{"formula": "SrIn4", "sg": "No. 12", "xc": "DFT-r2SCAN", "absorption of a small sphere in water (400 to 700 nm) [μm²/μm³]": 11, "absorption of a small sphere in water (700 to 1350 nm) [μm²/μm³]": 3.9}
{"formula": "Rh4ZnAl5", "sg": "No. 123", "xc": "DFT-r2SCAN", "states at the Fermi level [per eV per atom]": 0.30}